1. a shorted capacitor of wurtzite AlN (0001) between Rh(111) electrodes, 8 cation planes thick, fcc Rh strained to fit the film, abrupt single-domain model: r2SCAN+rVV10 (remark: not checked against measurements) P_⊥(mid-film)/P_⊥(bulk) 100 %
2. wurtzite-type Zn0.67Mg0.33O(0001) capacitor with N-terminated NbN(111) electrodes at zero bias, monodomain ordered-alloy ferroelectric (zigzag minority-cation chains) 8 cation layers thick, B1 NbN constrained to its in-plane lattice, abrupt interfaces: r2SCAN+rVV10 (remark: not checked against measurements; an electrode reconstructed; a band edge is near the Fermi level in r2SCAN+rVV10, so carriers may spill into the film) P_⊥(mid-film)/P_⊥(bulk) 100 %